First-principles data

gamma-Ge3N4 in Fd-3m was studied in PET-OMAD-S (machine-learned potential), where its min. optical phonon freq. at Γ (imag. as negative) equals 147.2 cm-1. Zn5S2Se3 in Imm2 (-2.4% uniaxial strain along [010]) was studied in DFT (PBEsol), where its min. optical phonon freq. at Γ (imag. as negative) equals 51.95 cm-1, its mean electronic dielectric constant ε$_{∞}$ equals 6.876 and its mean long-wavelength refractive index equals 2.622. Within MACE-MPA-0 (machine-learned potential), tetragonal intermetallic SrMg$_{2}$Y in No. 123 is found to have a min. optical phonon freq. at Γ (imag. as negative) of 76.26 cm-1. wurtzite CdS in P63mc (+1% uniaxial strain along [0001]) was studied in DFT (PBEsol), where its min. optical phonon freq. at Γ (imag. as negative) equals 42.39 cm-1. Within DFT (PBEsol), rhombohedral ordered Cd$_{0.25}$Zn$_{0.75}$O in No. 166 is found to have a min. optical phonon freq. at Γ (imag. as negative) of 79.54 cm-1, an average κ$_{L}$ at 300 K of 4.457 W/(m K), a lattice contribution to the thermal conductivity normal to the c axis at 300 K of 4.482 W/(m K), a c-axis lattice thermal conductivity at 300 K of 4.407 W/(m K) and a mean phonon thermal conductivity κ$_{ph}$ at 300 K, excluding phonon-isotope scattering of 4.493 W/(m K). Within r2SCAN+D3(BJ), CaMgVI6 in P312 (+2% biaxial strain in the (0001) plane) is found to have a min. optical phonon freq. at Γ (imag. as negative) of 45.15 cm-1. Within HSE06 hybrid DFT, cubic intermetallic TiV$_{2}$Ru in No. 216 is found to have a min. optical phonon freq. at Γ (imag. as negative) of 211.8 cm-1. rhombohedral double perovskite Ba$_{2}$BiSbO$_{6}$ (biaxially strained by +2% in the (0001) plane, cell otherwise fixed) was studied in r2SCAN meta-GGA, where its min. optical phonon freq. at Γ (imag. as negative) equals 51.00 cm-1, its mean electronic dielectric constant ε$_{∞}$ equals 4.973, its mean long-wavelength refractive index equals 2.230 and its refractive index difference n$_{e}$ − n$_{o}$ equals -0.051. tetragonal LiBaInSb$_{2}$ (lithium barium indium antimonide) in No. 119 was studied in DFT (PBEsol), where its min. optical phonon freq. at Γ (imag. as negative) equals 60.40 cm-1. Within DFT (PBEsol), tetragonal FrRbK$_{2}$OBr$_{2}$ in No. 107 (constrained to the FrRbK$_{2}$OI$_{2}$ lattice) is found to have a min. optical phonon freq. at Γ (imag. as negative) of 29.11 cm-1. rhombohedral ordered Mg$_{0.4}$Zn$_{0.6}$Se$_{0.8}$Te$_{0.2}$ in No. 160 was studied in PET-MAD-S 1.6 (machine-learned potential), where its min. optical phonon freq. at Γ (imag. as negative) equals 31.68 cm-1, its average κ$_{L}$ at 300 K equals 9.324 W/(m K), its lattice contribution to the thermal conductivity normal to the c axis at 300 K equals 10.80 W/(m K), its c-axis lattice thermal conductivity at 300 K equals 6.377 W/(m K) and its mean phonon thermal conductivity κ$_{ph}$ at 300 K, excluding phonon-isotope scattering equals 9.789 W/(m K). ZrPtS3Te in P3m1 was studied in r2SCAN+D3(BJ), where its min. optical phonon freq. at Γ (imag. as negative) equals 28.06 cm-1. tetragonal SrGaN (strontium gallium nitride) in No. 129 (-3% uniaxial deformation along [100]) was studied in DFT (PBEsol), where its min. optical phonon freq. at Γ (imag. as negative) equals 65.41 cm-1. Within B3LYP, monoclinic CsAlSe$_{3}$ (cesium aluminum selenide) in No. 9 (+0.8% biaxial strain parallel to (001)) is found to have a min. optical phonon freq. at Γ (imag. as negative) of 17.30 cm-1. Na2ZnSiSe2S2 in C2 was studied in MACE-MPA-0 (machine-learned potential), where its min. optical phonon freq. at Γ (imag. as negative) equals 63.95 cm-1. tetragonal CaZn$_{2}$Si$_{2}$ (calcium zinc silicide) in No. 139 was studied in DFT-LDA, where its min. optical phonon freq. at Γ (imag. as negative) equals -61.97 cm-1. Within r2SCAN meta-GGA, MgCdZn2O4 in Amm2 is found to have a min. optical phonon freq. at Γ (imag. as negative) of 49.13 cm-1. Within HSE06 hybrid DFT, Ca2HfVSb4 in P2/m is found to have a min. optical phonon freq. at Γ (imag. as negative) of -87.51 cm-1. triclinic C$_{2}$F$_{6}$O$_{3}$ in No. 2 (at p = 4.5 GPa) was studied in r2SCAN+D3(BJ), where its min. optical phonon freq. at Γ (imag. as negative) equals 57.09 cm-1. tetragonal LiLa$_{2}$AuO$_{2}$Se$_{2}$ in No. 115 was studied in vdW-DF-C09, where its min. optical phonon freq. at Γ (imag. as negative) equals 39.47 cm-1. Within PET-OMAD-S (machine-learned potential), rhombohedral ordered In$_{0.8}$Ga$_{0.2}$P$_{0.6}$Sb$_{0.4}$ in No. 160 (+1.6% biaxial strain parallel to (11$\bar{2}$0)) is found to have a min. optical phonon freq. at Γ (imag. as negative) of 19.27 cm-1. Within rev-vdW-DF2, cubic gallium(III) antimonide ([001]–[110] shear strain: +3.6%) is found to have a min. optical phonon freq. at Γ (imag. as negative) of 209.3 cm-1. trigonal SrInAs (strontium indium arsenide) in No. 156 was studied in WC, where its min. optical phonon freq. at Γ (imag. as negative) equals 104.8 cm-1. Cu2NiSn in P4/mmm was studied in DFT (PBEsol), where its min. optical phonon freq. at Γ (imag. as negative) equals 123.9 cm-1, its phonon-limited in-plane resistivity ρ$_{ab}$ at 300 K equals 7.971 μΩ-cm, its phonon-limited electrical resistivity ρ$_{c}$ at 300 K equals 10.65 μΩ-cm, its electron-phonon coupling strength λ equals 0.316 and its electron mean free path at 300 K equals 9.485 nm. monoclinic ordered AgGaS$_{1.5}$Te$_{0.5}$ in No. 5 (biaxially strained by +3% in the (001) plane, cell otherwise fixed) was studied in HSE06 hybrid DFT, where its min. optical phonon freq. at Γ (imag. as negative) equals 30.69 cm-1. TiAuZnSi in Pmmm was studied in HSE06 hybrid DFT, where its min. optical phonon freq. at Γ (imag. as negative) equals 78.26 cm-1. tetragonal intermetallic Nb$_{2}$Al in No. 139 (constrained to the Nb$_{2}$In lattice) was studied in SevenNet-0 (machine-learned potential), where its min. optical phonon freq. at Γ (imag. as negative) equals 107.2 cm-1. monoclinic LaAlSe$_{2}$ (lanthanum aluminum selenide) in No. 11 was studied in DFT (PBEsol), where its min. optical phonon freq. at Γ (imag. as negative) equals 69.84 cm-1. rock-salt ZrC in Fm-3m (+2% uniaxial strain along [111]) was studied in rev-vdW-DF2, where its min. optical phonon freq. at Γ (imag. as negative) equals 412.0 cm-1. trigonal ordered Sn$_{0.25}$Si$_{0.75}$ in No. 156 was studied in r2SCAN meta-GGA, where its min. optical phonon freq. at Γ (imag. as negative) equals 75.38 cm-1, its average κ$_{L}$ at 300 K equals 55.92 W/(m K), its lattice contribution to the thermal conductivity normal to the c axis at 300 K equals 65.94 W/(m K), its c-axis lattice thermal conductivity at 300 K equals 35.88 W/(m K) and its mean phonon thermal conductivity κ$_{ph}$ at 300 K, excluding phonon-isotope scattering equals 64.84 W/(m K). Within BLYP, NbPt2 in I4/mmm is found to have a min. optical phonon freq. at Γ (imag. as negative) of 86.16 cm-1. Within r2SCAN+D3(BJ), BaBi2O4 in C2/m (+2.4% biaxial strain in the (100) plane, other dimensions held) is found to have a min. optical phonon freq. at Γ (imag. as negative) of 35.08 cm-1.